DFT results

Calculations on gaseous SiMe2(OSiMe3)2 (name: octamethyltrisiloxane) with ωB97M-V//ωB97X-D3(BJ) yield an RMS radius of the vertically ionized orbital of 2.5 Å.
Calculations on the gas-phase dissociation HfMeCl3⁺ → HfCl3⁺ + CH3 with ωB97M-V//ωB97X-D3(BJ) (remark: not checked against measurements) yield a fragmentation energy at 0 K of 1.37 eV.
With B3LYP-D4/C-PCM, we obtain for the second intermediate of Ge-O bond breaking in the aqueous etching of GeO2 by HF (modeled with the Ge(OGeH3)(OH)2-OGeH3 cluster) (3 further explicit waters, etchant at 1 mol/L, associative path; at this point: adduct) a distance between the central Ge and the leaving O of 1.946 Å, a Ge–F distance to the incoming group of 1.864 Å and a ∠(new ligand–central atom–leaving group) of 179 deg.
Calculations on the 11 non-hydroxyl O atoms (those within 4 Å of the defect) at interstitial H (charge +1; as a hydroxyl; nearest metals Ga at 2.4 Å, In at 2.7 Å, In at 2.8 Å, Ga at 2.9 Å and Zn at 3.0 Å) in amorphous 2:1:1 indium-gallium-zinc oxide with DFT-r2SCAN (remark: not checked against measurements; a learned potential made the glass; without the cell's charged background, about 0.2 eV higher per unit of positive charge) yield a mean O 1s binding energy shift in the initial-state approximation, relative to the same atoms without the defect of 0.14 eV.
With r2SCAN+rVV10, we obtain for w-Zn0.667Mg0.333O with a 180° domain wall on (21-30) (IDB* model, kink interval 2½ cells, step mechanism: kink motion, random configurations: 1, sites: 216) a mean bond distance around Zn atoms in the domain interior of 1.971 Å, a mean bond distance around Mg atoms in the domain interior of 1.960 Å, a lav(Zn), domain wall of 1.971 Å and a lav(Mg), domain wall of 1.958 Å.
With DFT-HSE06, we obtain for the H_i defect in zinc blende silicon carbide (3C polytype, charge 0, spin 1/2, about Cs symmetry, nucleus: C with 4 Si at 1.87 to 1.89 Å, 4.42 Å from the atom with the most spin, mean of 3 alike) (remark: this charge is never the stable one; the cell is far too small for this state) a principal ¹³C hyperfine coupling constant of smallest magnitude of 30.8 MHz, an intermediate-magnitude principal value of the ¹³C hyperfine tensor of 30.9 MHz, an A(¹³C) principal value (largest in magnitude) of 31.7 MHz and a core spin-polarisation contribution to the ¹³C Fermi contact term of 0.60 MHz.
Calculations on the Ge_N defect in β-silicon nitride in P6_3/m, #176 (charge -2, spin 1/2, on the N site with 3 Si at a mean 1.74 Å, about Cs symmetry, nucleus: Si with 4 N at 1.67 to 1.74 Å, 3.05 Å from the atom with the most spin, mean of 2 alike) with DD-PBE0 on HSE06 geometries (remark: this charge is never the stable one) yield an atomic spin population (Voronoi partitioning) of 0.032 electrons.
Calculations on Mo diffusion by exchange with a vacancy in RuTi in Pm-3m, #221 (Ti-site substitutional–vacancy pair, vacancy also on the Ti site) with DFT-r2SCAN (remark: not checked against measurements) yield a solute–vacancy binding energy (positive = attractive) of 0.34 eV.
Calculations on a Σ = 13 (320)[001] symmetrical tilt grain boundary decorated with carbon in face-centred cubic Cu (interstitial impurity, 1.45 impurity atoms per nm²) with r2SCAN + Landauer transport (remark: this method missed its lab check on pure metals' clean boundaries; may not be converged) yield a ΔγGB (specific resistance change from the clean GB) of 0.184 fΩ m², a RA of 0.301 fΩ m², an average reflection probability R of 26.0 % and an area-normalized Landauer conductance of 0.8629 ×10¹⁵ S/m².
Calculations on a surface Hf atom (bonded to 6 O, and to Br of the adsorbate; 1.3 Å below the adsorbate-free surface's top heavy atom) beside reacted HBr (split into Br (on Hf) and H (on O)) on pristine (-111) facet of m-HfO2 (adsorption density 0.76 nm⁻²) with r2SCAN+rVV10 (remark: other products may be lower) yield a shortest Hf–O bond length of 2.05 Å, a longest Hf–O bond of 2.22 Å and a Hf–Br bond length to the adsorbate of 2.72 Å.
Calculations on Si on C's site near the interface of SiO2 on the polar faces of 4H-SiC (1.1 Å into the 4H-SiC from interface 1, the Si face, (0001), of 4H-SiC against SiO2, at a site bonded to 4 Si) with DFT-HSE06 (remark: one site in one model; this method missed its lab check) yield a thermodynamic charge-state transition energy (+1/0) measured from the valence band top of 4H-SiC of 0.15 eV, a depth of the +1/0 charge transition level below the conduction band edge of 4H-SiC of 2.98 eV, a +1/0 trap level above the valence band edge of amorphous SiO2 of 2.32 eV and an EC − Et (+1/0, a-SiO2) of 5.15 eV.
With r2SCAN+rVV10, we obtain for a regular Hf-O bond near the interface of amorphous HfO2 on amorphous In2O3 (2.0 Å into the amorphous HfO2 from interface 1, total charge 0, reaction: among the atoms of Hf-O + HF, a step that breaks O-H and forms O-H) (remark: one path at one site in one model; not checked against measurements) a reaction energy (negative = exothermic) of 0.51 eV.